DFT results

Calculations on MgMoF6 (P-31c) (+1.6% biaxial strain in the (0001) plane) with mBEEF yield a magnetic moment of 0.25 μB/atom.